[rev-vdW-DF2] triclinic BeSe8 (No. 1), closely spaced impurity pair: shortest Be···Be pair distance d_min = 3.583 Å
[rev-vdW-DF2] NbTeSeI2 (C2/m): cell volume per atom = 31 Å3/atom
[CHGNet 0.3.0 (machine-learned potential)] tetragonal PdCo2Ge2 (No. 127), (1 0 0) surface, 13.6 Å thick film: surface energy γ = 1.0 J/m²
[DFT-r2SCAN] monoclinic Zr2TiSe3Te3 (No. 8), Bi substituting for Se (Bi(Se)) (next to 3 Zr), 1/9 substitution (remark: doubtful: it includes the strain energy of another functional's geometry): substitution energy E_sub = 2.6 eV